DFT results

| crystal | space group | case | theory | E_vac − E_VBM [eV] |
|---|---|---|---|---|
| Ag₂S₃ (100) surface | Fdd2 | thickness t = 15.0 Å | DFT (PBEsol) | 5.28 |